{"formula": "Au2PdIn", "sg": "P4/mmm", "case": "-3% (001) biaxial strain", "xc": "DFT (PBEsol)", "lattice strain Δd/d_0 of the (001) planes [%]": 5.268}